Compound	System	Theory	Remark	Result
hydrogen-passivated (2×1) reconstruction of the silicon (001) surface, outside the reaction site	reaction SiH2Cl2(g) → SiHCl2* + H* (dissociative adsorption) at neighbouring atoms of two dimers in one row (bare Si and bare Si), 2.36 nm² surface cell	rev-vdW-DF2//r2SCAN+rVV10	not checked against measurements	adsorption energy before reaction (negative if bound) -0.47 eV; energy of the product relative to the separated reactants -2.57 eV
MFM capacitor of tetragonal (P4mm) BaTiO3 (001) with its VN(001) top and bottom electrodes shorted	17 cation planes thick, ending in BaO, rock-salt VN strained to fit the film, abrupt single-domain model	PBEsol with a finer k-mesh on r2SCAN+rVV10 geometries	the same calculation in r2SCAN+rVV10 missed its lab check; carriers spilled into the film in r2SCAN+rVV10, so barriers and fields reflect a pinned band edge, not the interface; includes any change in the interface's bonding	change in the interfacial barrier EC − EF on ferroelectric switching (P away from minus toward the electrode) -0.56 eV
T-phase (P4mm) KNbO3 (001) layer between two grounded Ag (001) contacts	16 cation planes thick, ending in NbO2 below and KO above, fcc Ag strained to fit the film, abrupt single-domain model, polarized toward the top interface	r2SCAN+rVV10	not checked against measurements; carriers spilled into the film in r2SCAN+rVV10, so barriers and fields reflect a pinned band edge, not the interface	zero-field out-of-plane polarisation of the structure at the centre of the film 45.7 μC cm⁻²
Σ21 (111) twist grain boundary in fcc Au	-	r2SCAN + Landauer transport	this method missed its lab check	specific resistance (resistance × area) 0.131 fΩ m²; mean probability of electron backscattering at the interface 9.95 %; ballistic Landauer conductance per unit area 0.7606 ×10¹⁵ S/m²
clean W(110)	bis(cyclopentadienyl)dimethylhafnium adsorbed on a full inhibitor layer of bis(dimethylamino)dimethylsilane (bound by SiMe2(NMe2)2 → SiC4H12N* + C2H6N*; 1.3 per nm²), 1.48 nm² surface unit cell, gas-phase pressure of 10 Pa	transition-state theory on rev-vdW-DF2//r2SCAN+rVV10	not checked against measurements; with estimated vibrations	log10 of the equilibrium fractional coverage by the intact molecule at 250 °C, ignoring reactions -8.7
gas-phase DEA reaction SbCl2Br + e⁻ → SbCl2⁻ + Br	-	r2SCAN-D4//ωB97X-D3(BJ)	not checked against measurements; a ground state's spin is unsure	thermodynamic energy threshold E_thr at 0 K 1.12 eV
amorphous phase of In-Ga-Zn-O with 1:3:6 cation stoichiometry	O atom (neighbours Ga at 1.79 Å (which has 4 O), Zn at 1.97 Å (4 O), Zn at 1.97 Å (5 O); 2.46 Å from the defect) at interstitial H (charge 0; as H on metal; nearest metals Ga at 1.8 Å, Ga at 2.5 Å, Zn at 2.7 Å, Zn at 3.1 Å and Zn at 3.3 Å)	HSE06 on r2SCAN geometries	a learned potential made the glass; this form is never the stable one in HSE06	Ns↑ − Ns↓ in the atom's PAW sphere 0.002 electrons; l = 1 projected spin population in the atom's PAW augmentation sphere 0.055 electrons
a free-standing (110) film of 8 cation layers cut from monoclinic (P21/c) HfO2	with 3 HCl taken up on each face per 38 Å² cell	r2SCAN+rVV10	not checked against measurements; some molecules are loosely bound and turn easily; sensitive to the arrangement of H	cation layer 1–2 spacing (numbering from the higher-E_vac side) 1.597 Å; cation layer 2–3 spacing (numbering from the higher-E_vac side) 2.040 Å; cation layer 3–4 spacing (numbering from the higher-E_vac side) 1.548 Å; cation layer 4–5 spacing (numbering from the higher-E_vac side) 2.078 Å; cation layer 5–6 spacing (numbering from the higher-E_vac side) 1.532 Å; cation layer 6–7 spacing (numbering from the higher-E_vac side) 2.067 Å
gaseous SeF6	name: selenium hexafluoride	r2SCAN-D4//ωB97X-D3(BJ)	this method's mean absolute error is over its lab check's limit	adiabatic EA 3.55 eV
m-phase (P21/c) ZrO2(001) capacitor with W(110) top and bottom electrodes shorted together	8 cation planes thick, clamped to the polar phase's lattice, twofold axis a along the polar phase's long axis, bcc W strained to fit the film, abrupt single-domain model	PBEsol on r2SCAN+rVV10 geometries	not checked against measurements	energy difference ΔE with respect to the equivalent polar-film capacitor -19 meV per formula unit; part of the energy relative to the polar capacitor that comes from the two interfaces and the field 0.25 J/m²
Al(CH3CH(CH2)CH3)2F/RhAl(110) (Al/Rh termination)	-	optB88-vdW//rev-vdW-DF2	the same calculation in rev-vdW-DF2 missed its lab check on binding energies	harmonic Gibbs free energy of adsorption at 10 Pa and 200 °C -0.78 eV; harmonic Gibbs free energy of adsorption at 10 Pa and 300 °C -0.47 eV; harmonic Gibbs free energy of adsorption at 10 Pa and 400 °C -0.15 eV
a parallel bilayer of MoSe2 in AbA BcB stacking	at +1% biaxial strain, sites lettered from the bottom, anions in capitals	optB86b-vdW	not checked against measurements	Ev vs. top-surface vacuum level -5.280 eV; conduction band minimum relative to the top vacuum level -4.151 eV
gaseous Mo(PF3)2	name: bis(trifluorophosphine)molybdenum	ωB97M-V//ωB97X-D3(BJ)	a ground state's spin is unsure	E(singlet) − E(triplet) 0.02 eV
reduced-density amorphous InGaZnO4 (ρ = 5.24 g cm⁻³)	In atom (neighbours O at 2.11, 2.11, 2.17, 2.19 and 2.34 Å; H at 2.38 Å; nearest metal Ga at 2.84 Å; 2.38 Å from the defect) at interstitial H (charge 0; as H on metal; nearest metals Zn at 1.8 Å, In at 2.4 Å, Zn at 2.6 Å, In at 2.7 Å and Zn at 2.8 Å)	LAK on r2SCAN geometries	a learned potential made the glass; the structure isn't a minimum in HSE06; the isotropic part lacks core polarization; this form is never the stable one in HSE06	isotropic hyperfine constant A_iso of ¹¹⁵In -33.4 MHz; ¹¹⁵In hyperfine coupling tensor principal component (smallest in magnitude) -16.8 MHz; ¹¹⁵In HFCC (intermediate-magnitude principal component) -41.2 MHz; principal value of A(¹¹⁵In) with the largest magnitude -42.2 MHz
GaN in the flat-layer P6_3/mmc-type hexagonal structure (planarity imposed), with Sr on 8.33% and Sn on 8.33% of cation sites	cell and ions relaxed to zero stress, single Ga40Sr4Sn4N48 SQS cell	HSE06 on r2SCAN+rVV10 geometries	this method missed its lab check	calculated Eg (counting any defect levels) 1.9 eV
zinc(II) oxide (ZnO)	nitrogen interstitial, charge +2, spin 1/2, about Cs symmetry, nucleus: N with 2 O at 1.33 to 1.36 Å and 1 Zn at 1.97 Å, part of the defect and with the most spin	DD-PBE0 on HSE06 geometries	this charge is never the stable one	isotropic ¹⁴N hfcc 43.2 MHz; ¹⁴N anisotropic hyperfine constant b (A∥ = a + 2b) 40.9 MHz; ¹⁴N NQCC 5.07 MHz; net spin within the atom's Voronoi cell 0.656 electrons